DFT results

* hexagonal Al2InC (No. 194), 6 GPa: PBEsol+D3(BJ) V/N 13.6 Å^3/atom
* monoclinic ZrPbO3 (No. 11): DFT (r2SCAN) average Zr-site bond length (5 nearest neighbors) 2.125 Å